Crystal  Space group  System  Method  Remark  Net magnetic moment [μB/atom]
tetragonal ZrCoPt$_{2}$  #139  (1 0 0) slab, t$_{film}$ = 3.9 Å  r²SCAN+rVV10  -  0.37
monoclinic SrAgVTe$_{3}$  #11  -  DFT-HSE06  -  0.33
Sr$_{2}$NiO$_{3}$Cl  -  (100) film, approximately 8 Å thick, with Mn on the outermost Ni sites  DFT (LDA)  -  0.35
Ti4Fe5Ga  P4/mmm  (101) surface, 5.7 Å film  r²SCAN+rVV10  doubtful  0.65
HfNi5  F-43m  -  DFT-HSE06  -  0.34
BaSrRu2O6  I-42m  (100) surface, 8.3 Å film  DFT-r2SCAN  -  0.42
MoCoCa₂O₆  I4/m  -  DFT-r2SCAN  -  0.30
monoclinic nickel pyrovanadate (Ni$_{2}$V$_{2}$O$_{7}$)  #15  -  DFT-PBEsol  not the ground state  0.36